Relaxed structures from a DFT study of W on C's site at the Lomer edge dislocation in C (Fd-3m)

They can include metastable forms and reference structures, such as a clean host or a free molecule. Learned potentials proposed many of the starting structures, and made any amorphous part.

The defect in the dipole's cell (C559W, charge -2), relaxed in r2SCAN:
560
Lattice="12.608 -12.6352 -1.2587 12.6073 12.6352 1.2585 0 0 10.0687" pbc="T T T"
C 19.326 -2.948 -0.051
C 12.634 -11.264 0.003
C 13.999 -10.371 0.001
C 11.493 -10.325 0.008
C 12.916 -7.66 0.002
C 15.454 -7.671 -0.004
C 7.972 -7.591 0.004
C 10.437 -7.641 0.005
C 9.219 -6.757 0.004
C 11.685 -6.762 0.003
C 14.192 -6.76 -0.001
C 16.758 -6.757 -0.008
C 5.486 -4.242 0.004
C 7.959 -4.243 0.004
C 10.386 -4.141 0.004
C 12.846 -4.069 0.004
C 15.394 -4.015 -0.002
C 18.029 -3.913 -0.035
C 20.647 -3.929 -0.032
C 6.722 -3.442 0.003
C 4.319 -3.312 0.003
C 9.124 -3.313 0.003
C 11.535 -3.192 0.004
C 14.028 -3.138 0.002
C 16.608 -3.051 -0.012
C 22.053 -3.068 -0.013
C 5.926 -0.852 0.002
C 7.516 -0.853 0.002
C 1.018 -0.465 0.002
C 3.515 -0.542 0.001
C 9.924 -0.543 0.003
C 12.419 -0.461 0.005
C 14.927 -0.399 0.012
C 23.72 -0.409 0.005
C 17.453 -0.251 0.013
C 21.183 -0.266 0.005
C 16.755 -5.827 1.25
C 19.334 -5.817 1.244
C 18.033 -4.868 1.239
C 19.339 -2.063 1.201
C 20.946 -1.172 1.241
C 12.492 -12.154 1.259
C 14.08 -9.475 1.258
C 11.576 -9.438 1.263
C 12.877 -8.556 1.261
C 15.423 -8.586 1.256
C 10.402 -8.512 1.265
C 6.723 -5.918 1.264
C 9.217 -5.909 1.264
C 11.681 -5.879 1.262
C 14.188 -5.852 1.258
C 5.473 -5.08 1.263
C 7.972 -5.081 1.263
C 10.426 -5.012 1.262
C 12.897 -4.965 1.261
C 15.437 -4.928 1.255
C 6.722 -2.632 1.261
C 4.384 -2.444 1.261
C 9.059 -2.445 1.261
C 11.446 -2.297 1.262
C 13.945 -2.243 1.263
C 16.544 -2.165 1.258
C 22.117 -2.175 1.25
C 5.639 -1.68 1.26
C 7.804 -1.681 1.261
C 3.33 -1.434 1.26
C 10.112 -1.434 1.261
C 12.574 -1.353 1.262
C 15.093 -1.291 1.264
C 23.56 -1.3 1.258
C 17.7 -1.157 1.252
C 5.18 1.196 1.258
C 8.262 1.195 1.259
C 2.554 1.319 1.259
C 10.886 1.319 1.261
C 13.41 1.377 1.265
C 22.776 1.449 1.269
C 15.871 1.46 1.275
C 18.231 1.66 1.266
C 20.416 1.654 1.266
C 6.721 2.084 1.257
C 3.988 2.195 1.257
C 9.455 2.192 1.259
C 12.049 2.264 1.262
C 14.549 2.319 1.271
C 16.966 2.435 1.268
C 21.684 2.426 1.266
C 19.326 2.602 1.264
C 5.432 4.926 1.253
C 8.018 4.919 1.254
C 10.604 4.954 1.259
C 13.135 4.978 1.263
C 15.612 5.001 1.265
C 18.079 5.047 1.263
C 6.726 5.869 1.25
C 9.31 5.86 1.256
C 11.865 5.871 1.26
C 14.367 5.877 1.263
C 16.832 5.882 1.263
C 19.33 5.882 1.263
C 15.666 8.496 1.262
C 10.665 8.609 1.255
C 13.208 8.565 1.261
C 14.515 9.443 1.261
C 12.023 9.492 1.259
C 12.631 -11.267 2.516
C 13.998 -10.372 2.516
C 11.488 -10.332 2.518
C 12.916 -7.659 2.518
C 15.454 -7.672 2.514
C 7.972 -7.592 2.527
C 10.435 -7.642 2.523
C 9.218 -6.758 2.524
C 11.684 -6.763 2.52
C 14.192 -6.759 2.516
C 16.756 -6.758 2.511
C 5.485 -4.242 2.52
C 7.96 -4.243 2.521
C 10.389 -4.14 2.52
C 12.852 -4.068 2.519
C 15.401 -4.018 2.517
C 20.659 -3.954 2.499
C 18.018 -3.939 2.504
C 6.722 -3.442 2.52
C 4.318 -3.312 2.519
C 9.127 -3.313 2.52
C 11.542 -3.192 2.519
C 14.042 -3.139 2.519
C 16.629 -3.066 2.517
C 22.04 -3.08 2.506
C 19.339 -2.964 2.495
C 5.925 -0.851 2.518
C 7.517 -0.852 2.518
C 1.006 -0.467 2.517
C 3.511 -0.543 2.517
C 9.93 -0.544 2.518
C 12.434 -0.465 2.52
C 14.959 -0.41 2.523
C 23.693 -0.418 2.516
C 17.565 -0.303 2.531
C 21.084 -0.315 2.513
C 5.01 0.315 2.517
C 8.432 0.314 2.517
C 2.411 0.432 2.517
C 11.029 0.431 2.519
C 13.554 0.486 2.521
C 16.058 0.567 2.528
C 22.588 0.553 2.52
C 18.512 0.834 2.528
C 20.132 0.826 2.526
C 6.722 3.012 2.514
C 4.052 3.103 2.515
C 9.392 3.098 2.515
C 11.969 3.159 2.518
C 14.468 3.205 2.523
C 16.908 3.297 2.526
C 21.743 3.288 2.526
C 19.327 3.408 2.529
C 5.413 3.99 2.513
C 8.032 3.985 2.513
C 10.633 4.041 2.516
C 13.172 4.082 2.52
C 15.644 4.131 2.523
C 18.088 4.213 2.526
C 20.568 4.21 2.526
C 16.835 6.729 2.522
C 9.307 6.797 2.508
C 11.869 6.778 2.515
C 14.372 6.758 2.52
C 15.626 7.625 2.52
C 10.623 7.698 2.511
C 13.157 7.669 2.517
C 8.028 7.759 2.497
C 14.605 10.338 2.518
C 12.105 10.387 2.517
C 13.474 11.28 2.518
C 12.5 -12.155 3.773
C 14.082 -9.475 3.773
C 11.58 -9.437 3.774
C 12.879 -8.556 3.774
C 15.421 -8.589 3.772
C 10.403 -8.514 3.781
C 6.723 -5.917 3.781
C 9.218 -5.908 3.78
C 11.681 -5.879 3.778
C 14.188 -5.852 3.776
C 16.755 -5.829 3.771
C 19.339 -5.826 3.767
C 5.473 -5.079 3.779
C 7.972 -5.08 3.78
C 10.427 -5.012 3.779
C 12.897 -4.965 3.777
C 15.438 -4.927 3.776
C 18.039 -4.868 3.769
C 6.722 -2.632 3.777
C 4.384 -2.444 3.777
C 9.059 -2.445 3.777
C 11.447 -2.297 3.777
C 13.949 -2.244 3.778
C 16.554 -2.167 3.784
C 22.119 -2.186 3.767
C 19.36 -2.061 3.765
C 5.639 -1.68 3.776
C 7.804 -1.681 3.777
C 3.329 -1.434 3.775
C 10.113 -1.434 3.777
C 12.575 -1.353 3.777
C 15.098 -1.291 3.78
C 23.557 -1.305 3.771
C 17.718 -1.165 3.807
C 20.926 -1.192 3.77
C 5.179 1.196 3.774
C 8.262 1.194 3.774
C 2.553 1.319 3.774
C 10.887 1.318 3.775
C 13.412 1.375 3.777
C 22.762 1.433 3.778
C 15.876 1.454 3.781
C 20.413 1.641 3.796
C 18.229 1.654 3.795
C 6.721 2.083 3.772
C 3.987 2.194 3.773
C 9.455 2.191 3.774
C 12.05 2.263 3.775
C 14.551 2.316 3.776
C 16.967 2.431 3.786
C 21.678 2.417 3.787
C 19.325 2.594 3.795
C 5.431 4.926 3.769
C 8.017 4.921 3.769
C 10.603 4.954 3.77
C 13.135 4.977 3.775
C 15.613 5 3.78
C 18.079 5.046 3.786
C 6.725 5.872 3.766
C 9.306 5.864 3.766
C 11.865 5.87 3.772
C 14.367 5.876 3.777
C 16.832 5.881 3.782
C 19.329 5.881 3.783
C 15.664 8.496 3.777
C 10.661 8.606 3.768
C 13.203 8.565 3.775
C 14.511 9.443 3.776
C 12.013 9.49 3.773
C 12.645 -11.263 5.031
C 14.003 -10.372 5.032
C 11.503 -10.324 5.026
C 12.915 -7.661 5.034
C 15.452 -7.676 5.029
C 7.973 -7.592 5.042
C 10.437 -7.642 5.038
C 9.219 -6.757 5.039
C 11.685 -6.762 5.036
C 14.191 -6.761 5.033
C 16.753 -6.766 5.026
C 5.486 -4.242 5.037
C 7.959 -4.242 5.037
C 10.387 -4.14 5.036
C 12.848 -4.068 5.034
C 15.398 -4.013 5.037
C 20.691 -3.985 5.008
C 18.024 -3.935 5.038
C 6.722 -3.442 5.036
C 4.319 -3.312 5.035
C 9.125 -3.312 5.036
C 11.537 -3.191 5.035
C 14.032 -3.137 5.036
C 22.078 -3.097 5.02
C 16.618 -3.048 5.048
C 19.398 -2.972 5.007
C 5.926 -0.852 5.035
C 7.516 -0.852 5.035
C 1.014 -0.467 5.032
C 3.515 -0.543 5.033
C 9.925 -0.543 5.034
C 12.422 -0.462 5.035
C 14.936 -0.402 5.036
C 23.711 -0.421 5.03
C 21.112 -0.333 5.038
C 5.011 0.314 5.033
C 8.43 0.313 5.034
C 2.415 0.431 5.032
C 11.024 0.432 5.034
C 13.541 0.489 5.035
C 22.602 0.549 5.032
C 16.03 0.584 5.03
C 6.722 3.011 5.03
C 4.053 3.101 5.031
C 9.391 3.098 5.03
C 11.966 3.16 5.032
C 14.46 3.21 5.033
C 16.901 3.296 5.044
C 21.745 3.282 5.045
C 5.414 3.987 5.029
C 8.033 3.983 5.028
C 10.633 4.04 5.029
C 13.168 4.084 5.031
C 15.64 4.132 5.038
C 18.088 4.205 5.048
C 20.566 4.201 5.048
C 16.834 6.729 5.038
C 9.314 6.785 5.02
C 11.872 6.774 5.029
C 14.373 6.757 5.034
C 15.626 7.625 5.036
C 8.044 7.737 5.016
C 10.629 7.69 5.025
C 13.159 7.667 5.032
C 14.604 10.337 5.033
C 12.105 10.384 5.03
C 13.473 11.279 5.032
C 17.502 -0.282 5.082
C 18.491 0.822 5.063
C 20.129 0.797 5.064
C 19.326 3.39 5.06
C 12.53 -12.156 6.292
C 14.083 -9.475 6.292
C 11.58 -9.437 6.293
C 12.879 -8.556 6.293
C 15.423 -8.589 6.29
C 10.405 -8.512 6.296
C 6.722 -5.916 6.297
C 9.218 -5.908 6.296
C 11.68 -5.879 6.294
C 14.186 -5.853 6.292
C 16.752 -5.839 6.279
C 19.345 -5.843 6.278
C 5.473 -5.079 6.296
C 7.972 -5.08 6.296
C 10.426 -5.011 6.295
C 12.895 -4.965 6.293
C 15.435 -4.929 6.291
C 18.03 -4.898 6.273
C 6.721 -2.632 6.294
C 4.388 -2.445 6.294
C 9.054 -2.445 6.294
C 11.431 -2.296 6.293
C 13.906 -2.238 6.293
C 19.685 -2.233 6.286
C 22.223 -2.196 6.284
C 16.461 -2.128 6.311
C 5.64 -1.681 6.294
C 7.801 -1.681 6.294
C 3.336 -1.434 6.292
C 10.103 -1.433 6.294
C 12.55 -1.351 6.294
C 15.032 -1.288 6.297
C 23.614 -1.31 6.288
C 21.099 -1.234 6.284
C 5.182 1.195 6.291
C 8.259 1.195 6.292
C 2.559 1.319 6.291
C 10.878 1.32 6.292
C 13.391 1.382 6.292
C 22.801 1.449 6.284
C 15.824 1.484 6.291
C 18.204 1.633 6.326
C 20.421 1.607 6.329
C 6.721 2.082 6.29
C 3.989 2.194 6.29
C 9.452 2.191 6.29
C 12.041 2.266 6.292
C 14.529 2.33 6.286
C 16.947 2.435 6.301
C 21.687 2.41 6.302
C 19.322 2.56 6.332
C 5.431 4.92 6.285
C 8.02 4.914 6.284
C 10.606 4.95 6.286
C 13.135 4.976 6.292
C 15.611 5 6.296
C 18.077 5.047 6.301
C 6.729 5.861 6.283
C 9.314 5.853 6.281
C 11.866 5.868 6.289
C 14.366 5.876 6.294
C 16.831 5.882 6.297
C 19.329 5.881 6.299
C 15.667 8.496 6.293
C 10.679 8.596 6.281
C 13.211 8.562 6.289
C 14.516 9.442 6.292
C 12.028 9.486 6.287
C 17.448 -1.026 6.391
C 19.469 -3.185 7.411
C 15.454 -7.674 7.548
C 16.756 -6.762 7.544
C 15.391 -4.016 7.55
C 18.061 -3.97 7.502
C 20.706 -4.031 7.548
C 16.593 -3.043 7.546
C 23.789 -0.408 7.547
C 22.712 0.57 7.527
C 6.722 3.01 7.548
C 4.053 3.101 7.549
C 9.39 3.097 7.549
C 5.414 3.986 7.547
C 8.033 3.981 7.547
C 10.632 4.041 7.549
C 9.323 6.772 7.535
C 11.876 6.774 7.549
C 8.069 7.705 7.533
C 10.635 7.688 7.545
C 12.141 10.383 7.546
C 13.493 11.278 7.549
C 12.646 -11.263 7.554
C 14.004 -10.371 7.552
C 11.502 -10.326 7.556
C 12.916 -7.66 7.552
C 7.973 -7.59 7.555
C 10.437 -7.641 7.555
C 9.22 -6.756 7.555
C 11.685 -6.762 7.553
C 14.191 -6.76 7.551
C 5.486 -4.242 7.554
C 7.958 -4.243 7.554
C 10.384 -4.14 7.554
C 12.842 -4.068 7.553
C 6.722 -3.442 7.554
C 4.321 -3.312 7.553
C 9.123 -3.313 7.554
C 11.531 -3.191 7.554
C 14.018 -3.134 7.553
C 22.096 -3.088 7.554
C 5.927 -0.853 7.552
C 7.514 -0.853 7.553
C 1.04 -0.464 7.551
C 3.523 -0.542 7.551
C 9.914 -0.541 7.553
C 12.389 -0.457 7.554
C 14.838 -0.38 7.557
C 21.404 -0.235 7.562
C 17.143 -0.141 7.572
C 5.013 0.313 7.551
C 8.427 0.313 7.552
C 2.424 0.431 7.551
C 11.011 0.432 7.553
C 13.5 0.49 7.555
C 15.879 0.639 7.562
C 20.351 0.745 7.593
C 18.241 0.789 7.579
C 11.965 3.161 7.552
C 14.458 3.212 7.556
C 16.898 3.3 7.56
C 21.748 3.285 7.557
C 19.326 3.397 7.561
C 13.167 4.084 7.553
C 15.637 4.134 7.557
C 18.085 4.209 7.559
C 20.568 4.204 7.558
C 16.834 6.73 7.555
C 14.374 6.757 7.552
C 15.627 7.625 7.553
C 13.162 7.667 7.55
C 14.617 10.337 7.55
W 19.262 -1.223 7.967
C 12.503 -12.152 8.813
C 14.083 -9.474 8.81
C 11.58 -9.436 8.815
C 12.879 -8.555 8.812
C 15.423 -8.587 8.808
C 10.406 -8.509 8.815
C 6.723 -5.917 8.814
C 9.218 -5.908 8.814
C 11.68 -5.879 8.813
C 14.188 -5.852 8.809
C 16.759 -5.825 8.799
C 19.344 -5.83 8.801
C 5.473 -5.079 8.814
C 7.972 -5.08 8.814
C 10.426 -5.011 8.813
C 12.895 -4.964 8.812
C 15.436 -4.927 8.806
C 18.049 -4.87 8.787
C 6.721 -2.633 8.813
C 4.388 -2.445 8.812
C 9.054 -2.445 8.813
C 11.429 -2.296 8.814
C 13.9 -2.238 8.815
C 22.203 -2.158 8.811
C 16.437 -2.137 8.81
C 5.64 -1.681 8.812
C 7.801 -1.681 8.812
C 3.337 -1.434 8.811
C 10.102 -1.434 8.813
C 12.547 -1.352 8.814
C 15.023 -1.289 8.816
C 23.617 -1.304 8.812
C 21.194 -1.059 8.805
C 17.402 -1.018 8.791
C 5.182 1.195 8.809
C 8.259 1.195 8.81
C 2.559 1.32 8.81
C 10.877 1.321 8.812
C 13.39 1.384 8.818
C 15.821 1.49 8.832
C 22.8 1.452 8.815
C 18.201 1.647 8.812
C 20.434 1.627 8.813
C 6.721 2.082 8.808
C 3.989 2.194 8.809
C 9.452 2.191 8.81
C 12.041 2.266 8.814
C 14.527 2.332 8.829
C 16.943 2.443 8.825
C 21.696 2.423 8.818
C 19.323 2.569 8.796
C 5.433 4.921 8.804
C 8.02 4.915 8.805
C 10.604 4.952 8.809
C 13.135 4.977 8.813
C 15.611 5.002 8.815
C 18.076 5.048 8.814
C 6.73 5.861 8.802
C 9.311 5.856 8.806
C 11.866 5.87 8.81
C 14.366 5.877 8.813
C 16.831 5.882 8.814
C 19.329 5.882 8.814
C 15.669 8.496 8.812
C 10.687 8.601 8.81
C 13.216 8.563 8.81
C 14.521 9.443 8.811
C 12.038 9.489 8.81
C 5.011 0.314 10.069
C 8.43 0.314 10.07
C 2.416 0.432 10.07
C 11.023 0.432 10.072
C 13.539 0.49 10.077
C 16.019 0.592 10.099
C 22.619 0.575 10.092
C 18.482 0.832 10.072
C 20.157 0.824 10.075
C 6.722 3.011 10.066
C 4.053 3.102 10.067
C 9.39 3.098 10.068
C 11.965 3.161 10.072
C 14.458 3.213 10.081
C 16.899 3.302 10.078
C 21.75 3.29 10.074
C 19.327 3.397 10.064
C 5.414 3.987 10.065
C 8.033 3.983 10.066
C 10.632 4.041 10.069
C 13.167 4.085 10.076
C 15.638 4.136 10.078
C 18.087 4.209 10.071
C 20.568 4.205 10.069
C 16.834 6.73 10.073
C 9.317 6.782 10.071
C 11.874 6.776 10.07
C 14.373 6.758 10.072
C 15.627 7.625 10.072
C 8.055 7.724 10.065
C 10.632 7.692 10.069
C 13.161 7.668 10.07
C 14.618 10.338 10.071
C 12.143 10.389 10.071
C 13.495 11.279 10.07
